HISS+SOC predicts that CaBi₂O₄(010) surface in Fdd2 (slab thickness = 11.9 Å) (remark: doubtful: it includes the strain energy of another functional's geometry) has a surface energy σ of 0.2 J/m². PBEsol gives AgCu₈(0001) surface in R3̄ (slab thickness = 6.3 Å) a surface energy σ of 1.7 J/m².